Calculated properties

With optB88-vdW, we obtain for HfTiNS (R3m) an atomic volume of 13.4 Å³/atom.